DFT results

1. ordered VNi5As0.5P0.5 [I4/mmm]: DFT (LDA) cell volume per atom 11.2 Å³/atom